gas-phase reaction SiH2(NHtBu)2 → SiH2(NHtBu) + NHtBu by a collision-limit estimate on r²SCAN-D4//PBE0-D3(BJ) (remark: not checked against measurements) => log10 k_∞ (s⁻¹), upper bound, 200 °C -21.5, log10 k_∞ (s⁻¹), upper bound, 300 °C -14.1, log10 k_∞ (s⁻¹), upper bound, 400 °C -8.8
gaseous Mo(Me-amd)2⁺, quartet, cation of: bis(N,N'-dimethylacetamidinato)molybdenum by ωB97X-D3(BJ) => net atomic charge of molybdenum in the Hirshfeld scheme 0.74 e, Hirshfeld charge on each N,N'-dimethylacetamidinato ligand 0.13 e, Hirshfeld spin population on the Mo atom 2.63, Hirshfeld spin population on each N,N'-dimethylacetamidinato ligand 0.19